Simulation summary

Task: estimate the r2SCAN+rVV10 result for tantalum-site chromium (Cr_Ta) in β-Ta2N (substituted fraction x = 1/18).
Answer: DOS within ~0.4 eV of EF 0.372 states/eV per atom, spin polarization near EF 15.34 %, M_tot per cell 2.185 Bohr magnetons and highest spin magnetic moment among all atomic sites 2.236 Bohr magnetons